Calculated properties

Q: What does PBEsol give for the band of the O-H stretch of hydrogen-bonded OH bonded to Si (one mode per cell) at the reacting site before the step O-H* + O-Ru(C5H5)* → (O)2Ru* + CpH (earlier: RuCp2 binds at O-H and loses Cp as CpH) on amorphous SiO₂ with a surface OH density of 4.1 nm⁻² (1.5 nm² supercell) (remark: not checked against measurements; one small patch, and a learned potential made the glass; rough, from few k-points)?
A: The infrared intensity (per cell, summed over both in-plane directions) is 2200 km/mol.

Task: estimate the RPBE//rev-vdW-DF2 result for the reaction Cu(hfac)(vtms)(g) + 1/2 chd(g) → Cu(s) + Hhfac(g) + vtms(g) + 1/2 C6H6(g) (Hhfac: hexafluoroacetylacetone (enol), chd: 1,3-cyclohexadiene, hfac: hexafluoroacetylacetonate, vtms: vinyltrimethylsilane, SiC5H12) (remark: this method missed its lab check, putting depositions too far uphill).
Answer: electronic reaction energy -0.25 eV, reaction free energy with each gas at 1 bar (200 °C) -1.13 eV, reaction free energy with each gas at 1 bar (300 °C) -1.30 eV and reaction free energy with each gas at 1 bar (400 °C) -1.46 eV

Task: estimate the HSE06 result for hydrogen interstitial near the interface between orthorhombic Hf₀.₅Zr₀.₅O₂(100) and amorphous SiO₂ (6.2 Å into the orthorhombic Hf0.5Zr0.5O2 from interface 2, bonded to 1 O at charge +1, bonded to 1 Hf + 1 Zr at charge -1, Fermi level at the VBM of orthorhombic Hf0.5Zr0.5O2, against H2 molecules) (remark: one site in one model; its depth differs with its charge; not checked against measurements).
Answer: formation energy (charge +1) -2.78 eV

Task: estimate the PBEsol ΔSCF on r2SCAN+rVV10 geometries result for a C atom (bonded to 3 H and N; one of 2 alike) of intact adsorbed HNMe2 on hydroxylated anatase TiO₂(001) at a terminal OH coverage of 4.7 nm⁻² (adsorbate coverage of 0.78 per nm²) (remark: the real surface's full reconstruction is left out; at best metastable, as a reacted form is lower).
Answer: core-level C 1s binding energy (from the vacuum level of the adsorbate-free surface, calibrated to one measured line) 291.14 eV

Q: What does HSE06 give for N at the O position paired with an Y vacancy defect in C-type Y₂O₃ (charge -1, spin 1/2, on the Y site with 6 O at a mean 2.28 Å, about C1 symmetry, nucleus: Y with 5 O at 2.21 to 2.34 Å and 1 N at 2.55 Å, 2.55 Å from the atom with the most spin) (remark: this charge is never the stable one; the isotropic part lacks core polarization)?
A: The principal ⁸⁹Y hyperfine value (smallest in size) is 4.99 MHz, the principal ⁸⁹Y hyperfine value (middle in size) is 6.03 MHz and the principal ⁸⁹Y hyperfine value (largest in size) is 6.51 MHz.

Q: What does PBEsol on HSE06 geometries give for Cr at the Sn position in rutile SnO₂ (charge +1, spin 1/2, about D2h symmetry, nucleus: Sn with 6 O at 2.05 to 2.14 Å, 3.72 Å from the atom with the most spin, mean of 4 alike) (remark: the ground state is unsure; the isotropic part lacks core polarization)?
A: The isotropic ¹¹⁹Sn hyperfine coupling a is -78.3 MHz and the axial ¹¹⁹Sn hyperfine coupling b (A∥ = a + 2b) is -3.52 MHz.

Q: What does LAK on r2SCAN geometries give for an In atom (bonded to 4 O at 2.05 to 2.17 Å) in amorphous ternary oxide containing indium and zinc in a mole ratio of 2 to 1 (defect-free, melt-quenched sample 4) (remark: such values missed their lab check, which had only other elements; a learned potential made the glass)?
A: The quadrupole coupling C_Q of ¹¹⁵In is -284 MHz.

Task: estimate the PBEsol ΔSCF on r2SCAN+rVV10 geometries result for an F atom (bonded to Si of the surface; F-surface Si 1.57 Å) of the adsorbed product of the step WF5* → WF4* + F* (earlier: WF6 dissociates at its bond to F) on bare (0001) β-Si₃N₄ (adsorbate coverage of 0.67 per nm²) (remark: its lab check passed, but had no case like this; the surface is metastable, as it has a lower form; the product may have lower forms).
Answer: core-level F 1s binding energy (from the vacuum level of the adsorbate-free surface, calibrated to one measured line) 690.90 eV

Task: estimate the binary-encounter-Bethe (BEB) theory on G0W0 levels//ωB97X-D3(BJ) result for gaseous GeCl3(dmp) (name: trichloro(3-dimethylaminopropyl)germane) (remark: not checked against measurements).
Answer: total electron-impact ionization cross section at 70 eV 30.3 Å², total electron-impact ionization cross section at 100 eV 29.1 Å², total electron-impact ionization cross section at 200 eV 22.6 Å², total electron-impact ionization cross section at 500 eV 13.0 Å² and total electron-impact ionization cross section at 1000 eV 7.83 Å²

Q: What does PBEsol + Landauer transport give for Ag substituting for Al at the (112)[11̄0] symmetric tilt grain boundary in θ-CuAl₂ (segregant areal density 1.21 nm^-2) (remark: the same calculation in r2SCAN missed its lab check on pure metals' clean boundaries; may include another fault beside the boundary; a lower structure may exist; may not be converged)?
A: The specific resistance added to the clean boundary's is 0.015 fΩ m², the specific resistance is 0.531 fΩ m², the mean electron reflection probability is 35.3 % and the Landauer conductance per area is 0.6646 ×10¹⁵ S/m².

Task: estimate the PBEsol ΔSCF on r2SCAN geometries result for Zn on Ga's site next to interstitial Li in wurtzite GaN (space group P63mc) (charge 0, atom: Zn with 4 N at 1.93 to 2.11 Å and 1 Li at 2.24 Å, part of the defect) (remark: such values missed their lab check, which had only other elements).
Answer: core-level Zn 2p binding-energy shift (relative to Zn on Ga's site at charge -1) 0.77 eV

Q: What does r2SCAN+rVV10//rev-vdW-DF2 give for Ti(N(CH3)2)2Cl2 adsorbed on Al-terminated γ-TiAl(110) precovered with 7.3 Cl per nm² (1.37 nm² surface supercell) (remark: the same calculation in rev-vdW-DF2 missed its lab check on clean surfaces; the surface itself rearranges; the layer rearranges into a lower form than its reference; the layer has a lower arrangement that the search missed; the search may have missed a lower arrangement of the layer; may include a further rebuilding of the surface; the layer is metastable; the slab's lower magnetic state isn't used; it binds differently on the clean surface)?
A: The change in adsorption energy from the clean surface (positive if weaker) is 1.58 eV.